Calculated properties

compound  space group  case  functional  remark  result
hexagonal K2Sb3Zn3  P63/mcm, no. 193  face: (0 0 1)  r2SCAN+rVV10, with faces that a learned potential relaxed and DFT didn't  -  formation energy of a 5 nm nanoparticle from MLIP-relaxed slabs (no DFT relaxation) -0.146 eV/atom
hexagonal S6Ta3Tc  P63/mcm, no. 193  spin-unpolarized  DFT-r2SCAN  -  E_form -0.94 eV/atom
rhombohedral As2O3  R-3c, no. 167  -  DFT-r2SCAN  -  magnetic moment per atom 0.00 μ_B/atom
LiCuSiS3  Cc  -  an estimate of the branch point (r2SCAN+rVV10)  by a rule for s and p bands  branch-point energy relative to the valence band maximum 1.04 eV
Cu2CdGeSe3S  Cm  Ni on Cu's site  r2SCAN, against HSE06's band edges  -  EC − ED 0.42 eV; deepest defect level measured from the nearest band edge 0.42 eV; classical barrier for nonradiative carrier capture 0.54 eV; acceptor-related photoluminescence band maximum ħω_max 0.49 eV
rhombohedral C2S2Ti3  R-3m, no. 166  -  DFT-r2SCAN  -  E_form -1.13 eV/atom
monoclinic Lu7O24ThV8  Pm, no. 6  -  DFT-r2SCAN  the magnetic order is undecided  maximum atomic magnetic moment μ_max 1.62 μ_B; saturation magnetisation μ_0M_s 0.02 T; spin polarization ratio at the Fermi energy (absolute value) 17 %; FM stabilisation energy against the most favourable competing order -5 meV per magnetic atom
monoclinic As4PdPt  P21/c, no. 14  -  r2SCAN+rVV10  -  bulk modulus B 143 GPa
CuNiZrTe2  P3m1  -  r2SCAN+rVV10  the magnetic order is undecided  magnetic moment per atom 0.00 μ_B/atom
RbTaW2Se6  P63/mcm  -  r2SCAN+rVV10  -  bulk modulus B 41 GPa
triclinic AsS7  P1, no. 1  -  a fit to the RPA's screening (on r2SCAN's bands)  -  reciprocal screening length 1.20 Å⁻¹
Y4AlO6(AsO4)  Cc  (10-1) surface  DFT-r2SCAN  -  surface energy 1.19 J m⁻²
monoclinic Li4MgO3  P2/c, no. 13  -  DFT-HSE06  -  E_form -2.08 eV/atom
hexagonal BeGeO4Sr  P63, no. 173  -  DFT-r2SCAN  -  magnetic moment per atom 0.00 μ_B/atom
Cr2B  Fddd  no spin  DFT-r2SCAN  -  E_form -0.22 eV/atom
SrCa2Ni3Ir3  P2  -  DFT-r2SCAN  -  mass density 10.09 g/cm3; energy relative to competing phases 19 meV per atom; cohesive energy (E_coh) 4.93 eV/atom; total DOS at the Fermi energy 0.48 per eV per atom
orthorhombic CdTe2Zn(120) surface  Pna21, no. 33  -  r2SCAN+rVV10  -  surface energy 0.36 J m⁻²
RbCuSi2  Fd-3m  -  DFT-r2SCAN  -  E_form -0.03 eV/atom
trigonal BeCN2  P-3c1, no. 165  -  DFT-r2SCAN  -  bulk modulus B 126 GPa
tetragonal IrPt2Zr(221) surface  P4/mmm, no. 123  -  DFT-r2SCAN  -  vacuum work function 4.59 eV
Al4GeSiTe2  I-42m  -  HSE06+D3  -  magnetic moment per atom 0.00 μ_B/atom
tetragonal CdGe15PoSb32Zn15  P-4, no. 81  -  HSEsol  -  magnetic moment per atom 0.00 μ_B/atom
tetragonal GeSe2Sr4  I-42d, no. 122  -  DFT-r2SCAN  -  mass density 4.42 g/cm3; energy relative to competing phases 82 meV per atom; cohesive energy (E_coh) 3.86 eV/atom
Se4N4  C2/c  (10-1) surface  r2SCAN+rVV10  -  surface energy 0.20 J m⁻²